First-principles data

KCrMoF7 (P21/m)
functional: DFT-PBE
net magnetic moment μ: 0.0 μB/atom

monoclinic Tl2Cu3O4 (#12)
functional: r2SCAN+rVV10
net magnetic moment μ: 0.0 μB/atom

orthorhombic YIrB (#62)
functional: DFT-r2SCAN
net magnetic moment μ: 0.0 μB/atom

monoclinic NiTaO4 (#3)
functional: DFT-r2SCAN
net magnetic moment μ: 0.0 μB/atom

rhombohedral ScTiAs2 (#166)
functional: DFT-r2SCAN
net magnetic moment μ: 0.1 μB/atom

RbMn6As7O24 (P21/m)
functional: r2SCAN+U
net magnetic moment μ: 0.0 μB/atom

trigonal KTiO(BO3) (#143)
functional: DFT-PBE
net magnetic moment μ: 0.0 μB/atom

monoclinic Li3FeSiO5 (#5)
functional: PBE+U
net magnetic moment μ: 0.0 μB/atom

monoclinic La2(CN2)3 (#12)
functional: r2SCAN+rVV10
net magnetic moment μ: 0.0 μB/atom

monoclinic K2Be2O3 (#14)
functional: DFT-r2SCAN
net magnetic moment μ: 0.0 μB/atom

trigonal NbVCP (#164)
functional: DFT-r2SCAN
net magnetic moment μ: 0.0 μB/atom

orthorhombic BaVF4 (#36)
functional: r2SCAN+U
net magnetic moment μ: 0.0 μB/atom

orthorhombic Ba2Mn2As3F (#44)
functional: DFT-r2SCAN
net magnetic moment μ: 0.0 μB/atom

monoclinic Mg4N2S (#10)
functional: DFT-r2SCAN
net magnetic moment μ: 0.0 μB/atom

orthorhombic CsFeBr4 (#62)
functional: r2SCAN+U+rVV10
net magnetic moment μ: 0.0 μB/atom

titanium(IV) oxide(H)
functional: DFT-HSE06
net magnetic moment μ: 0.0 μB/atom

antifluorite Li2S (Fm-3m)
functional: DFT-PBE
net magnetic moment μ: 0.0 μB/atom

NaGeH3 (P213)
functional: DFT-r2SCAN
net magnetic moment μ: 0.0 μB/atom

trigonal Ti2OCl (#164)
functional: r2SCAN+rVV10
net magnetic moment μ: 0.0 μB/atom

Cs5(O2)2(OH)3·H2O (P1)
functional: DFT-r2SCAN
remark: the magnetic order is undecided
net magnetic moment μ: 0.1 μB/atom

Na2Cu7S6 (P3m1)
functional: DFT-r2SCAN
net magnetic moment μ: 0.0 μB/atom

Sc5ZnSb3 (P63/mcm)
functional: DFT-PBEsol
remark: the magnetic order is undecided
net magnetic moment μ: 0.1 μB/atom

trigonal GeAs4Te4 (#164)
functional: r2SCAN+rVV10
net magnetic moment μ: 0.0 μB/atom

cubic magnesium fluosilicate (MgSiF6) (#225)
functional: DFT-r2SCAN
net magnetic moment μ: 0.0 μB/atom